First-principles data

The (110) surface plane of CaMgLa2 (No. 99) (10.4-Å-thick slab) was studied in DFT (r2SCAN), where its density of states within about 0.2 eV of the Fermi level equals 1.193 states/eV per atom.
Fluorine incorporated on the oxygen sublattice (FO) (site 2 of 2) in ZnCr2SnO6 (No. 146) (site fraction 1/24) was studied in DFT (LDA), where its calculated widest gap near the Fermi level equals 0.841 eV and its calculated gap between filled and empty levels equals 0.000 eV.
Within hybrid DFT (HSE06), a neutral oxygen interstitial defect (O_i) in VAu (No. 129) (supercell of 32 atoms) is found to have a density of states within about 0.4 eV of the Fermi level of 0.576 states/eV per atom.
Mg2Cd4Zn2PTe7 (No. 160) (middle dopant pair) was studied in r2SCAN+D4 (remark: doubtful: the reference from which the result counts may be unsound), where its interaction energy of the pair (negative for attraction) equals -0.206 eV.
Within DFT-PBEsol, Ta5TiIn2 (No. 139) is found to have a volume of 18.2 Å³ per atom.
Within r2SCAN+D3(BJ), the (010) surface plane of Cd2OS (No. 8) (3.9-Å-thick slab) is found to have a calculated smallest direct gap of 2.284 eV.
Within DFT-PBEsol, a neutral Li interstitial in Ni2PbPtO6 (R3) (40-atom cell) is found to have a density of states within about 0.4 eV of the Fermi level of 0.416 states/eV per atom, a spin polarisation near the Fermi level of -19.16 %, a net spin moment of the cell of 0.363 μB and a largest spin moment on one atom of 1.258 μB.
Sr substituting for Ta in Ba2BiTaO6 (R-3) (1 in 4) was studied in r2SCAN+D3(BJ)-ATM, where its substitution energy equals 6.52 eV.
Within optB86b-vdW, the (100) surface plane of Mg2CdS2Se (No. 36) (18.5-Å-thick slab) is found to have an electron affinity of 3.78 eV.
Within r2SCAN+SOC, Sn3Si6C (No. 44) is found to have a calculated band gap of 0.00 eV.
Silver incorporated on the manganese sublattice (AgMn) in full-Heusler MnCo2Ge (site fraction 1/8) was studied in DFT (r2SCAN) (remark: doubtful: the cells may be in different spin or electronic states, so their differences needn't come from the stated change), where its lattice constant a equals 5.727 Å, its mean distance from the doped site to its 8 nearest neighbours equals 2.496 Å and its change in volume per atom equals 2.212 %.
Within DFT (r2SCAN), the (11-20) surface plane of Ge4S2SeTe (No. 160) (9.8-Å-thick slab) is found to have a calculated band gap of 1.05 eV.
Cl substituting for S (next to 2 Hf and 1 Zr) in a sheet of HfZrTiS6 (5.56% Cl) was studied in HSEsol (remark: doubtful: the k-mesh, or the interpolation on it, may be too coarse), where its calculated widest gap near the Fermi level equals 0.880 eV.
A neutral O vacancy (site 1 of 3) in LaInO3 (P21/m) (30-atom cell, from the pure elements) was studied in r2SCAN+D3(BJ)-ATM (remark: doubtful: it includes the strain energy of another functional's geometry), where its formation energy equals 4.03 eV.
PdNi4In (No. 216) was studied in DFT-PBEsol, where its Poisson's ratio (Hill average) equals 0.339.
Ge3Se4 (No. 12) was studied in PET-OMAD-S (machine-learned potential), where its volume equals 22.3 Å³ per atom.
The (11-20) surface plane of AgCu3 (No. 166) (6.6-Å-thick slab) was studied in DFT (r2SCAN), where its mean distance to the nearest neighbour equals 2.476 Å, its distance between the film's outermost nuclei equals 5.930 Å and its shortest distance between two atoms equals 2.386 Å.
Within hybrid DFT (HSE06), the (010) surface of Na4TlI5 (Immm) (9.9 Å film) is found to have a surface energy of 0.07 J/m².
A neutral niobium interstitial (Nb_i) in ZrNb2Al (No. 123) (supercell of 32 atoms) was studied in r2SCAN+SOC, where its density of states within about 0.4 eV of the Fermi level equals 0.748 states/eV per atom.
Mg substituting for Li (site 1 of 3) in Li2PtO3 (C2/m) (1 in 12) was studied in DFT (r2SCAN), where its lattice constant a equals 5.217 Å, its lattice constant b equals 9.053 Å, its lattice constant c equals 5.092 Å, its mean distance from the doped site to its 6 nearest neighbours equals 2.101 Å and its change in volume per atom equals 1.425 %.
The (10-10) surface plane of CdCo2F6 (No. 162) (9.0-Å-thick slab) was studied in HSEsol, where its electron affinity equals 3.45 eV.
Within mBEEF, tin incorporated on the arsenic sublattice (SnAs) (next to 2 Bi and 4 Sb) in BiSbAs2 (No. 6) (site fraction 1/16) (remark: doubtful: it includes the strain energy of another functional's geometry) is found to have a substitution energy of 0.23 eV.
Within MACE-MPA-0 (machine-learned potential), the (11-20) surface plane of SrAlSiH (No. 156) (12.6-Å-thick slab) is found to have a surface energy of 0.94 J/m².
CaMnFeSi2 (I-4m2) was studied in DFT (r2SCAN), where its formation energy equals -0.40 eV per atom.
GdScSb (No. 129) was studied in PBEsol+SOC, where its density of states within about 0.2 eV of the Fermi level equals 1.012 states/eV per atom, its largest spin moment on one atom equals 6.836 μB and its largest orbital moment on one atom, in size equals 0.077 μB.
The (11-20) surface of AuCu5Sn6 (P-31m) (3.6 Å film) was studied in DFT-PBEsol, where its work function equals 4.37 eV.
Within hybrid DFT (HSE06), NbSi7N8O4 (No. 1) (distant dopant pair) is found to have a calculated widest gap near the Fermi level of 2.299 eV, a calculated gap between filled and empty levels of 1.883 eV, a net spin moment of the cell of 2 μB, a largest spin moment on one atom of 0.486 μB and an interaction energy of the pair (negative for attraction) of -0.420 eV.
Within rev-vdW-DF2, a (100)-oriented slab of LaRhSb2 (thickness ≈ 13 Å, indices referred to the ordered cell) is found to have a density of states within about 0.2 eV of the Fermi level of 0.640 states/eV per atom.
Cs2AgBiI2Br4 (No. 139) was studied in DFT (r2SCAN), where its formation energy equals -1.32 eV per atom.
The (001) surface plane of WNi8 (No. 139) (5.3-Å-thick slab) was studied in MEAM (force field), where its surface energy equals 1.99 J/m².
The (100) surface plane of Ni5Zn2As (No. 139) (9.0-Å-thick slab) was studied in HSE12s (remark: doubtful: it includes the strain energy of another functional's geometry), where its surface energy equals 1.55 J/m².
Within DFT-PBEsol, the (001) surface plane of Sr2NbN3 (No. 15) (12.5-Å-thick slab) is found to have an ionization energy of 4.09 eV.